DFT results

Within r2SCAN, Lu4Ba3O9 (R32, no. 155) is found to have a highest mode slope of 7.7 cm-1/GPa, a highest mode Gruneisen parameter of 1.31, a least Gruneisen parameter of modes from 50 cm-1 of 0.43 and a bulk modulus of 118 GPa.
Within r2SCAN+U, cobalt chromate (Cmcm, no. 63) is found to have a highest mode slope of 2.0 cm-1/GPa, a highest mode Gruneisen parameter of 0.15, a least Gruneisen parameter of modes from 50 cm-1 of -0.16 and a bulk modulus of 73 GPa.
Within r2SCAN, CuTiGe (Pnma, no. 62) is found to have a highest mode slope of 4.0 cm-1/GPa, a highest mode Gruneisen parameter of 2.03, a least Gruneisen parameter of modes from 50 cm-1 of 1.1 and a bulk modulus of 147 GPa.
Experiment gives GaAs (phase not stated) a bulk modulus of 75.5 GPa (298 K, cubic, from single-crystal elastic constants). Within r2SCAN, wurtzite GaAs (P63mc) is found to have a highest mode slope of 4.3 cm-1/GPa, a highest mode Gruneisen parameter of 1.18, a least Gruneisen parameter of modes from 50 cm-1 of -1.2 and a bulk modulus of 72 GPa.